Simulation summary

Task: estimate the HSE06 with spin–orbit coupling result for positive charge carriers (holes) in Ag$_2$W$_2$O$_7$ (space group P$\bar{1}$, No. 2).
Answer: Seebeck coefficient at 300 K and a carrier concentration of 1e+18 cm⁻³ 661 μV K⁻¹, Seebeck coefficient at 300 K and a carrier concentration of 1e+19 cm⁻³ 463 μV K⁻¹, Seebeck coefficient at 300 K and a carrier concentration of 1e+20 cm⁻³ 268 μV K⁻¹ and Seebeck coefficient at 300 K and a carrier concentration of 1e+21 cm⁻³ 90 μV K⁻¹

Task: estimate the r²SCAN result for MgZnGe2O6 (space group C2/c) (at 300 K).
Answer: phononic part of the thermal conductivity 5.5 W/m·K, lattice contribution to thermal conductivity in the isotopically pure limit 5.6 W/m·K, phonon thermal conductivity κ$_{ph}$ in grains of size 100 nm 3.7 W/m·K, lattice thermal diffusivity (D$_{lat}$) 2.0 mm²/s, C$_V$ per unit volume 2.73 MJ/(m³ K) and mode-heat-capacity-weighted average anharmonic linewidth as a percentage of frequency 1.8

Task: estimate the r2SCAN+rVV10 result for Pr$_3$Au$_3$Sb$_4$ (space group I$\bar{4}$3d, No. 220) (at 300 K).
Answer: phonon frequency at which cumulative κ$_{lat}$ reaches 50% of the total 29 cm⁻¹ and phonon frequency at which cumulative κ$_{lat}$ reaches 90% of the total 65 cm⁻¹

Task: estimate the r²SCAN result for Cu$_2$CdSnSeS$_3$ (space group Cm, No. 8).
Answer: RMS atomic displacement (S, a axis, 298 K) 0.107 Å, b-axis RMS displacement of S at 298 K 0.103 Å and u$_{rms}$ of S along c at 298 K 0.104 Å

Task: estimate the r2SCAN and r2SCAN+rVV10 result for Sr$_4$SbAsO (space group I4mm, No. 107).
Answer: static relative permittivity 18.4

Q: What does r²SCAN give for Ta$_5$Si (space group Cmmm, No. 65)?
A: The electrical resistivity along the a axis at 300 K is 33 micro-ohm cm, the b-axis resistivity at 300 K is 52 micro-ohm cm and the ρ$_c$(300 K) is 28 micro-ohm cm.

Q: What does r²SCAN give for Cu$_4$ZrS$_4$ (space group I$\bar{4}$2m, No. 121)?
A: The ω$_{LO}$,max is 437 cm⁻¹.

Task: estimate the r²SCAN result for SrZrSi$_2$O$_7$ (space group C2, No. 5) (at 300 K).
Answer: median mean free path of heat carriers 9.6 nm, median group speed of heat-conducting phonon modes 3.2 km s⁻¹ and median relaxation time of heat-carrying phonons 2.6 ps

Q: What does r²SCAN give for MnB$_4$ (space group Pnnm, No. 58)?
A: The average phonon frequency of the Mn atoms is 335 cm⁻¹ and the average phonon frequency of the B atoms is 640 cm⁻¹.

Task: estimate the r²SCAN result for Rb$_4$MgF$_6$ (space group R$\bar{3}$c, No. 167).
Answer: mean Rb on-site force constant 48 N/m, mean Mg on-site force constant 179 N/m and mean F on-site force constant 66 N/m

Task: estimate the r²SCAN result for Sr6Bi2O11 (space group P1) (remark: signs depend on the cell's orientation).
Answer: piezoelectric stress constant (e$_{31}$) 0.01 C/m2, piezoelectric stress constant (e$_{32}$) 0.00 C/m2, piezoelectric stress constant (e$_{33}$) -0.03 C/m2, piezoelectric stress constant (e$_{34}$) -0.01 C/m2, piezoelectric stress constant (e$_{35}$) 0.04 C/m2 and piezoelectric stress constant (e$_{36}$) -0.01 C/m2

Task: estimate the r2SCAN+U result for Cu$_2$InCrO$_4$ (space group P$\bar{3}$m1, No. 164) (at 300 K).
Answer: phonon frequency at which cumulative κ$_{lat}$ reaches 50% of the total 58 cm⁻¹ and phonon frequency at which cumulative κ$_{lat}$ reaches 90% of the total 201 cm⁻¹